CuCd2AlS4 in I-4 was studied in rev-vdW-DF2 (remark: without LO-TO splitting), where its highest Γ-point phonon frequency equals 425 1/cm. Al2 Sr1 Te4 in Cccm was studied in PET-OMat-S (machine-learned potential) (remark: without LO-TO splitting), where its highest Γ-point phonon frequency equals 349 1/cm.